| Compound | Symmetry | System | Theory | Shortest carbon-nitrogen distance [Å] |
|---|---|---|---|---|
| titanium(III) nitride | Fm-3m, No. 225 | carbon at an interstitial site, non-ground-state site, C occupying an N site and displacing its N, CN 1 (N), host N off lattice sites, d = 0.44 Å to nearest ideal N site | DFT-r2SCAN | 1.32 |